First-principles data

- tetragonal ZrW$_2$MoN$_2$ (P4mm): HSE12+SOC density of electronic states g(E) within roughly 0.2 eV on either side of the Fermi level 0.211 states/eV per atom
- rhombohedral HfZr$_2$N (R$\bar{3}$m), (11$\bar{2}$0) surface plane, 9.6 Å film: PBEsol density of electronic states g(E) within roughly 0.2 eV on either side of the Fermi level 1.099 states/eV per atom
- tetragonal IrPt$_3$ (P4/nmm), (100) surface plane, 8.2 Å film: optB88-vdW density of electronic states g(E) within roughly 0.2 eV on either side of the Fermi level 1.679 states/eV per atom
- tetragonal TiBi$_2$ (I4/mcm), (101) surface plane, 6.7 Å film: MVS density of electronic states g(E) within roughly 0.2 eV on either side of the Fermi level 0.642 states/eV per atom
- PdPS (P213), (001) surface, 14.5 Å film: rMS-RPBEl density of electronic states g(E) within roughly 0.2 eV on either side of the Fermi level 0.337 states/eV per atom
- monoclinic NbV$_6$Mo$_2$ (C2/m), (100) surface plane, 9.1 Å film: GAM density of electronic states g(E) within roughly 0.2 eV on either side of the Fermi level 1.243 states/eV per atom
- cubic ScNiSn (F$\bar{4}$3m), (110) surface plane, 6.5 Å film: r2SCAN density of electronic states g(E) within roughly 0.2 eV on either side of the Fermi level 0.897 states/eV per atom
- monoclinic Sc$_2$PtSn (P2$_1$/m), (010) surface plane, 8.8 Å film: HSE06 density of electronic states g(E) within roughly 0.2 eV on either side of the Fermi level 0.295 states/eV per atom